{"formula": "VMoO₅", "sg": "Cm, No. 8", "xc": "r²SCAN+U", "bulk modulus B [GPa]": 87}